Calculated properties

Calculations on Sr$_2$Ru$_3$B$_5$ (C2) with r2SCAN meta-GGA yield a NN B–B separation of 1.66 Å, a nearest-neighbour bond length d(Ru–B) of 1.95 Å and a nearest-neighbour bond length d(Sr–B) of 2.77 Å.